{"formula": "ZrGeSi2N4O2", "sg": "P1, triclinic", "xc": "r²SCAN", "remark": "doubtful: it includes the strain energy of another functional's geometry", "excess enthalpy over a mechanical mixture of Cc GeSiN2O and Cc ZrSiN2O [meV/atom]": 39.21}